Computed values

| Formula | Symmetry | Case | lab value | Functional | Remark | Result |
|---|---|---|---|---|---|---|
| LaAlI6 | P-1 | (01-1) surface | - | r²SCAN | perhaps lowered by a distortion | surface energy 0.07 J/m2 |
| In₂O₃ | P3̄, No. 147 | - | In2O3 (cubic bixbyite, Ia-3): band gap = 2.9 eV (indirect) | HSE | - | calculated band gap 2.39 eV |
| TaCu₆O₈Cl | Fm3̄m, No. 225 | - | - | r²SCAN+U+rVV10 | - | largest atomic moment 0.66 μB; magnetisation 0.00 T; lead of parallel spins over the best other order -34 meV per magnetic atom |
| Ag₃K₂Cs₇As₂I₆ | R3̄m, No. 166 | - | - | r²SCAN+rVV10 | - | volume 39.4 Å³/atom |
| Na2Mo3F20 | P-3 | - | - | r²SCAN+U+rVV10 | - | magnetic moment 0.00 μB/atom |
| SnMg₇Ag₂Te₁₀ | P2, No. 3 | - | - | r²SCAN+rVV10 | - | density 4.43 g/cm³; energy above competing phases 56 meV/atom; cohesive energy 3.09 eV/atom |
| Hf₄ScN₅ | I4/m, No. 87 | - | - | r²SCAN | - | formation energy -1.99 eV/atom |
| Pt₈Hf₇ScGe₈ | F4̄3m, No. 216 | - | - | r²SCAN | - | volume 19.3 Å³/atom |
| OsSi₄P₄ | P1, No. 1 | - | - | r²SCAN | - | calculated least direct gap 2.07 eV |
| C15 W₂Hf | - | - | - | r²SCAN | - | mean surface energy of the equilibrium shape 3.28 J/m²; flatness of the equilibrium shape 1; elongation of the equilibrium shape 1; sphericity of the equilibrium shape 0.98; formation energy of a 5 nm particle 0.291 eV per atom |
| FeLa₂B₁₀ | Pbam, No. 55 | - | - | HSE | - | calculated band gap 0.00 eV |
| CsVO₆S | Pbcm, No. 57 | N_O | - | r²SCAN, against HSE06's band edges | - | defect's donor level, below the conduction-band bottom 1.55 eV; defect's deepest level, from the nearer band edge 1.55 eV; dopant acceptor level above the valence-band top 2.19 eV |